Computed values

amorphous In-Ga oxide (In:Ga = 1:1), O atom (bonded to 2 In and 1 Ga; 2.81 Å from the defect) at interstitial H (charge +1; as a hydroxyl; nearest metals Ga at 2.4 Å, Ga at 2.5 Å, In at 2.5 Å, In at 2.6 Å and Ga at 3.1 Å)
functional: r2SCAN
remark: not checked against measurements; a learned potential made the glass; without the cell's charged background, about 0.2 eV higher per unit of positive charge; with the core hole its sign may differ
O 1s binding energy shift in the initial-state approximation, relative to the O mean in the pristine film: 0.00 eV
change in the atom's initial-state O 1s binding energy on introducing the defect: 0.22 eV

CH₂NH* → CH₂N* + H* on Co/Si-terminated CoSi(100)
functional: harmonic transition-state theory on rev-vdW-DF2
remark: this method missed its lab check on barriers
200 °C forward rate constant, log10(k/s⁻¹): 0.5
300 °C forward rate constant, log10(k/s⁻¹): 2.8
400 °C forward rate constant, log10(k/s⁻¹): 4.4
log10 of the reverse rate coefficient in s⁻¹ per surface site at 300 °C, for unit coverages of the reacting species: 6.3
log10 of the reactive uptake coefficient per gas-surface collision at T = 300 °C: 0.0

clean Mo(110), reaction MoCl5 → MoCl4* + Cl* at a full inhibitor layer of HCOOH (bound by HCOOH → CHO2* + ½ H2; 7.2 per nm²), less one molecule per cell,, 1.54 nm² supercell
functional: rev-vdW-DF2//r²SCAN+rVV10
remark: not checked against measurements; from a constrained structure, not a true saddle; the inhibitors move aside, over an unknown barrier
E_TS relative to the separated reactants: -1.24 eV
transition-state energy relative to the adsorbed state: 0.85 eV

polar orthorhombic (Pca21) HfO2 with Ce on 12.5% of the cation sites, with the dopants filling adjacent cation planes in turn, normal to the polar phase's c axis, stress-free, Hf28Ce4O64 cell, single domain, axis 1 the long one and 3 along the polarization as counted from fluorite
functional: r2SCAN
remark: not checked against measurements
stiffness coefficient C11: 350 GPa
stiffness coefficient C22: 400 GPa
stiffness coefficient C33: 391 GPa
stiffness coefficient C23: 136 GPa
stiffness coefficient C13: 109 GPa
stiffness coefficient C12: 143 GPa

gaseous Ge(CF3)⁻, triplet, anion of: (trifluoromethyl)germanium
functional: ωB97X-D3(BJ)
R_Ge–C: 2.094 Å

Ag (space group Fm-3m), jump of one solute Sb atom into a neighboring Ag vacancy, 2.9 Å jump with fractional vector 0, 0.5, 0.5
functional: RPBE
remark: not checked against measurements
saddle-point energy relative to the initial state: 0.47 eV

gas-phase reaction NbCp(CO)4 → NbCp(CO)3 + CO
functional: RPBE//PBE0-D3(BJ)
remark: not checked against measurements; a ground state's spin is unsure
molar enthalpy of reaction at 298 K: 179.5 kJ/mol

wurtzite gallium(III) nitride, antisite Ga on the N sublattice, charge +3, spin 1/2, about Cs symmetry, nucleus: Ga with 4 N at 1.92 to 1.96 Å, 4.63 Å from the atom with the most spin, mean of 2 alike
functional: r²SCAN on HSE06 geometries
remark: this charge is never the stable one
Voronoi spin population of the atom: 0.008 electrons